Formula	Symmetry	System	Method	Remark	Result
RuW	Pm-3m, cubic	-	SCAN	-	volume 14.6 Å³/atom
AlPtCoMn	F-43m, cubic	-	vdW-DF2	doubtful: it includes the strain energy of another functional's geometry	formation energy -0.50 eV/atom
CuGaTe2	I4/mcm	-	DFT-PBEsol	-	density of states within about 0.2 eV of the Fermi level 0.390 states/eV per atom
Mo5Al	Cmmm, orthorhombic	+0.75% equibiaxial strain in (010)	HSEsol	-	density of states within about 0.2 eV of the Fermi level 0.642 states/eV per atom; energy relative to the unstrained cell 2.209 meV/atom; mean in-plane stress, positive in tension 3.017 GPa
Al8P7As	Fmm2	-	DFT-HSE06	doubtful: it includes the strain energy of another functional's geometry	formation energy -0.72 eV/atom
PbPt6Ta	Amm2, orthorhombic	+0.5% equibiaxial strain in (100)	DFT-r2SCAN	-	calculated band gap 0.00 eV
AlNi6Ti	Pmm2, orthorhombic	fixed TiCu6Al cell	DFT-PBEsol	-	density of states within about 0.2 eV of the Fermi level 1.015 states/eV per atom
PtCoW2	Pmmm, orthorhombic	fixed W2IrPt cell	WC	-	density of states within about 0.2 eV of the Fermi level 0.784 states/eV per atom; mean Fermi velocity 3.208 10⁵ m/s; spin polarisation near the Fermi level 23.15 %; largest spin moment on one atom 0.374 μB
Sn3Au3CuAg	P3m1, trigonal	-	vdW-DF2	-	density of states within about 0.2 eV of the Fermi level 0.368 states/eV per atom
Zn2Si2PSb2As	C2	+1.5% biaxial strain in the (001) plane	DFT-PBEsol	-	energy relative to the unstrained cell 3.890 meV/atom; mean in-plane stress, positive in tension 1.786 GPa
hanawaltite (Hg7O3Cl2)	-	+2% equibiaxial strain in (001)	r2SCAN+D4	-	calculated smallest direct gap 1.180 eV
scheelite zirconium orthogermanate	-	-	r2SCANh	-	calculated smallest direct gap 5.703 eV
Ge2SeTe	-	two-dimensional crystal	DFT-PBEsol	-	mean electron effective mass 0.10 m_e
OsCoCa2O6	I4/m, tetragonal	-	DFT-r2SCAN	-	density of states within about 0.2 eV of the Fermi level 0.408 states/eV per atom; spin polarisation near the Fermi level -20.59 %; largest spin moment on one atom 2.642 μB
Ag2Nb	P6/mmm, hexagonal	-	MACE-MPA-0 (machine-learned potential)	-	elastic constant C44 18.60 GPa; Poisson's ratio (Hill average) 0.337; longitudinal speed of sound in a polycrystal 3.931 km/s; transverse speed of sound in a polycrystal 1.950 km/s; elastic Debye temperature 250.0 K
Ta4Ru	I4/m	-	rev-vdW-DF2	-	volume 17.0 Å³/atom